{"compound": "polar orthorhombic (Pca21) HfO2 with Ga on 18.8% of the cation sites and compensating vacancies on 4.69% of the O sites", "system": "stress-free, one quasi-random Hf26Ga6O61 cell", "method": "r2SCAN", "remark": "not checked against measurements", "cell parameter a [Å]": 5.224, "lattice constant b [Å]": 5.002, "lattice constant c [Å]": 5.054}
{"compound": "wz-AlN:Mg,Hf with 16.7% Mg and 16.7% Hf as percentages of all cation sites", "system": "(0001) film at -1% biaxial strain, one quasi-random Al32Mg8Hf8N48 cell", "method": "r2SCAN", "remark": "not checked against measurements", "cell parameter a [Å]": 3.207, "lattice constant c [Å]": 5.095}
{"compound": "Y,Ta-codoped polar orthorhombic ZrO2 (Pca2₁) with 6.25% Y and 6.25% Ta on the cation sites", "system": "(001) film at +2% biaxial strain, one quasi-random Zr28Y2Ta2O64 cell", "method": "r2SCAN", "remark": "not checked against measurements", "cell parameter a [Å]": 5.396, "lattice constant b [Å]": 5.181, "lattice constant c [Å]": 5.053}
{"compound": "180° polarization domain wall on (10-10) in wurtzite-structure Al0.926Mg0.037Zr0.037N", "system": "the zigzag inversion boundary IDB*, one random arrangement of 216 sites", "method": "r2SCAN+rVV10", "unit-cell parameter a in the single-domain state [Å]": 3.133, "single-domain lattice constant c [Å]": 4.995}
{"compound": "wz-AlN:Ca,Zr with 8.33% Ca and 8.33% Zr as percentages of all cation sites", "system": "(0001) film at +1% biaxial strain, one quasi-random Al40Ca4Zr4N48 cell", "method": "r2SCAN", "remark": "not checked against measurements", "cell parameter a [Å]": 3.243, "lattice constant c [Å]": 5.016}
{"compound": "rock salt GaN whose anion sites are 6.25% O and whose cation sites are 2.08% vacant, the vacancies compensating the O", "system": "stress-free, Ga47N45O3 cell", "method": "r2SCAN+rVV10", "remark": "not checked against measurements", "cell parameter a [Å]": 4.209}
{"compound": "wurtzite ZnO with substitutional Li on 8.33% of cations, charge-compensated by O vacancies on 4.17% of the O sublattice", "system": "stress-free, one quasi-random Zn44Li4O46 cell", "method": "PBEsol", "remark": "not checked against measurements", "cell parameter a [Å]": 3.234, "lattice constant c [Å]": 5.220}
{"compound": "anion-substituted WZ Al0.75Sc0.25N ([As] = 2.08% of anions)", "system": "stress-free, one quasi-random Al36Sc12N47As cell", "method": "r2SCAN+rVV10", "remark": "not checked against measurements", "cell parameter a [Å]": 3.241, "lattice constant c [Å]": 5.009}